Computed values

Sc2NiAl3 (space group P-3m1); GGA-PBEsol (remark: doubtful: the cell and its end members may not have kept one structure); energy of mixing from ScAl and NiAl in the Pm-3m structure 149.2 meV/atom